We ran r2SCAN+D4 on SeIBr in Pna21 (remark: the crystal is unstable) and found that its energy required to liberate iodine as a solid is -0.16 eV per I atom.